Simulation summary

r2SCAN+rVV10 run on triclinic C₁₈H₁₂CuS₁₂ (P1̄) finished: S 3p-band center vs. EF (occupied states) = -4.81 eV
r2SCAN+rVV10 run on rhombohedral ordered SnTe₀.₅Se₀.₅ (R3m) finished: Te 5p-band center vs. EF (occupied states) = -3.13 eV, Se 4p orbital occupancy per atom = 4.4, Se 4p-band center vs. EF (occupied states) = -3.80 eV
DFT (r2SCAN) run on Y4CuC2S (P-6m2) finished: S 3p-band center vs. EF (occupied states) = -4.02 eV
r2SCAN+rVV10 run on monoclinic Y₅SbS₅ (C2/m) finished: S 3p-band center vs. EF (occupied states) = -4.54 eV
r2SCAN+rVV10 run on rhombohedral Tl₆ReCl₁₂ (R3̄) finished: Cl 3p-band center vs. EF (occupied states) = -2.67 eV
r2SCAN+rVV10 run on monoclinic La₆BiAs₂Se₃ (C2/m) finished: Bi 6p-band center vs. EF (occupied states) = -2.25 eV, As 4s orbital occupancy per atom = 1.5, As 4s-band center vs. EF (occupied states) = -10.59 eV, As 4p orbital occupancy per atom = 3.8, As 4p-band center vs. EF (occupied states) = -2.63 eV, Se 4p orbital occupancy per atom = 4.5
r2SCAN+rVV10 run on orthorhombic La₅As₄S (Immm) finished: As 4p-band center vs. EF (occupied states) = -2.29 eV, S 3p orbital occupancy per atom = 4.6, S 3p-band center vs. EF (occupied states) = -4.22 eV
r2SCAN+rVV10 run on tetragonal Sn₃AsSe₂ (I4/mmm) finished: As 4p-band center vs. EF (occupied states) = -3.07 eV, Se 4p orbital occupancy per atom = 4.5, Se 4p-band center vs. EF (occupied states) = -3.48 eV
DFT (r2SCAN) run on Ce2Tc2Ge2C (C2/m) finished: Ge 4s-band center vs. EF (occupied states) = -8.86 eV, Ge 4p orbital occupancy per atom = 2.8, Ge 4p-band center vs. EF (occupied states) = -2.84 eV, C 2p orbital occupancy per atom = 3.0, C 2p-band center vs. EF (occupied states) = -3.79 eV
DFT (r2SCAN) run on monoclinic BaPdZrS₃ (P2₁/m) finished: S 3p-band center vs. EF (occupied states) = -3.71 eV
r2SCAN+rVV10 run on Cs5NpSe6 (C2/m) finished: Se 4p-band center vs. EF (occupied states) = -1.27 eV
r2SCAN+rVV10 run on La8Bi4AsTe3 (R-3m) finished: Te 5s-band center vs. EF (occupied states) = -12.11 eV, Te 5p orbital occupancy per atom = 4.4, Te 5p-band center vs. EF (occupied states) = -3.90 eV
DFT (r2SCAN) run on NpAsSe (P21/m) finished: As 4p-band center vs. EF (occupied states) = -3.17 eV, Se 4p orbital occupancy per atom = 4.4, Se 4p-band center vs. EF (occupied states) = -3.24 eV
r2SCAN+U+rVV10 run on monoclinic MnAmI₆ (C2/m) finished: I 5p-band center vs. EF (occupied states) = -1.64 eV
DFT (r2SCAN) run on LaCo2SiC (Cmcm) finished: Si 3p-band center vs. EF (occupied states) = -3.30 eV, C 2p orbital occupancy per atom = 3.1, C 2p-band center vs. EF (occupied states) = -3.84 eV
r2SCAN+rVV10 run on orthorhombic Rb₂MnAlSe₄ (Fddd) finished: Se 4p-band center vs. EF (occupied states) = -2.24 eV
r2SCAN+rVV10 run on monoclinic RaAgAmS₃ (C2/m) finished: S 3p-band center vs. EF (occupied states) = -2.66 eV
DFT (r2SCAN) run on La2YScP4 (P2/m) finished: P 3p-band center vs. EF (occupied states) = -1.89 eV
DFT (r2SCAN) run on tetragonal ThCo₂As₂ (P4/nmm) finished: As 4s-band center vs. EF (occupied states) = -11.93 eV, As 4p orbital occupancy per atom = 3.5, As 4p-band center vs. EF (occupied states) = -4.36 eV
r2SCAN+rVV10 run on monoclinic La₄BiAs₂P (P2/m) finished: P 3p-band center vs. EF (occupied states) = -1.67 eV
DFT (r2SCAN) run on rhombohedral Y₈GaAs₃Se₄ (R3̄m) finished: As 4s-band center vs. EF (occupied states) = -11.32 eV, As 4p orbital occupancy per atom = 4.0, As 4p-band center vs. EF (occupied states) = -3.16 eV, Se 4p orbital occupancy per atom = 4.7, Se 4p-band center vs. EF (occupied states) = -4.69 eV
DFT (r2SCAN) run on UMn4P2 (P42/mnm) finished: P 3p-band center vs. EF (occupied states) = -4.74 eV
DFT (r2SCAN) run on hexagonal Gd₂Mn₃Cu₉P₇ (P6̄) finished: Cu 3d-band center vs. EF (occupied states) = -3.92 eV, P 3p orbital occupancy per atom = 4.2, P 3p-band center vs. EF (occupied states) = -4.66 eV
DFT (r2SCAN) run on Th3P4-type U3As4 (I-43d) finished: As 4p-band center vs. EF (occupied states) = -2.54 eV
r2SCAN+rVV10 run on Sc2PTe2 (R-3m) finished: Te 5p-band center vs. EF (occupied states) = -1.85 eV
r2SCAN+rVV10 run on tetragonal PuSb (plutonium monoantimonide) (P4/mmm) finished: Sb 5p-band center vs. EF (occupied states) = -2.43 eV
DFT (r2SCAN) run on ThCr2Si2-type TlCo₂S₂ (I4/mmm) finished: S 3p-band center vs. EF (occupied states) = -4.16 eV
r2SCAN+rVV10 run on orthorhombic La₄Bi₂PS (Imma) finished: Bi 6p-band center vs. EF (occupied states) = -1.94 eV, P 3p orbital occupancy per atom = 3.8, P 3p-band center vs. EF (occupied states) = -2.58 eV, S 3p orbital occupancy per atom = 4.6, S 3p-band center vs. EF (occupied states) = -4.33 eV
r2SCAN+rVV10 run on MnGaSn2S5 (Cmc21) finished: Sn 5s-band center vs. EF (occupied states) = -5.70 eV, Sn 5p orbital occupancy per atom = 1.7, S 3p orbital occupancy per atom = 4.6, S 3p-band center vs. EF (occupied states) = -3.43 eV
r2SCAN+rVV10 run on monoclinic Tl₃CrSb₂Te₆ (C2/m) finished: Sb 5s-band center vs. EF (occupied states) = -9.02 eV, Sb 5p orbital occupancy per atom = 2.7, Te 5s orbital occupancy per atom = 1.8, Te 5s-band center vs. EF (occupied states) = -11.38 eV, Te 5p orbital occupancy per atom = 4.3, Te 5p-band center vs. EF (occupied states) = -2.85 eV
r2SCAN+rVV10 run on La6GeAs2Se3 (C2/m) finished: Ge 4p-band center vs. EF (occupied states) = -1.31 eV, As 4s orbital occupancy per atom = 1.5, As 4s-band center vs. EF (occupied states) = -10.49 eV, As 4p orbital occupancy per atom = 3.8, As 4p-band center vs. EF (occupied states) = -2.50 eV, Se 4p orbital occupancy per atom = 4.5
r2SCAN+rVV10 run on trigonal HfNb₂Te₄Se₂ (P3m1) finished: Te 5p-band center vs. EF (occupied states) = -2.63 eV, Se 4p orbital occupancy per atom = 4.5, Se 4p-band center vs. EF (occupied states) = -3.03 eV